DFT results

Mo on Ti's site in amorphous TiN (mean over sites) was studied in r2SCAN (remark: not checked against measurements; a learned potential made the glass; the electronic state varies in some hops; sites were chosen for an easy hop of the host's atom), where its barrier to hop into a neighbouring Ti vacancy equals 1.86 eV and its activation energy of the vacancy hop relative to Ti's own (barrier difference less binding) equals 0.44 eV.
Within ωB97X-D3(BJ), gaseous WO(NH2NH)Cl3 is found to have a dipole moment of 7.17 D.
Within B3LYP-D4/C-PCM, the third transition state in the aqueous cleavage of the Si-N bond of Si(NH2)2-NH in the ring Si(NH2)2NH(SiH2NH) (a cluster model of silicon nitride) by acid hydrolysis with H3O⁺ (3 further explicit waters, etchant at 1 mol/L, associative path; at this point: 2 H transfers) is found to have a Si-N distance (bond to the leaving group) of 1.821 Å and a magnitude of the imaginary frequency of 690 cm-1.
The reaction H2O(g) → OH* + H* (dissociative adsorption) at the two atoms of one dimer (bare Ge and bare Ge) on otherwise H-covered Si(001)-2×1 (2.36 nm² cell) was studied in transition-state theory on RPBE//r2SCAN+rVV10 (remark: r2SCAN+rVV10 missed its lab check on barriers), where its log10 of the rate of crossing the barrier in s⁻¹ (from the gas at 1 Torr, per free site, 400 °C) equals -1.6, its log10 of the rate of crossing the barrier in s⁻¹ (from the gas at 1 Torr, per free site, 600 °C) equals -0.7, its log10 of the rate of crossing the barrier in s⁻¹ (from the gas at 1 Torr, per free site, 800 °C) equals 0.0 and its log10 of the rate of crossing the barrier in s⁻¹ (from the gas at 1 Torr, per free site, 1000 °C) equals 0.4.